According to r2SCAN, BeAlF₅ (I4̄, #82) has a formation enthalpy of -3.7 eV per atom.
According to r2SCAN+U+rVV10, Ba₂VO₄ (I4/mmm, #139) has a formation enthalpy of -3.0 eV per atom.
According to r2SCAN+rVV10, Cs₂RbAg₃Sb₂ (R3̄m, #166) has a formation enthalpy of -0.4 eV per atom.
At the r2SCAN level, NaBiCu2O4 (P4/nmm) shows a formation enthalpy of -1.0 eV per atom.